Calculated properties

1. amorphous Al2O3 with 7.2 OH per nm², C atom (bonded to 3 H and C; 0.6 Å above the adsorbate-free surface's top heavy atom) of intact adsorbed acetylacetone (enol), coverage 0.90 per nm²: PBEsol ΔSCF on r2SCAN+rVV10 geometries (remark: one small patch, and a learned potential made the glass; the surface is metastable, as it has a lower form) C 1s XPS binding energy referred to the vacuum level of the surface before adsorption and calibrated to a single measured peak 290.29 eV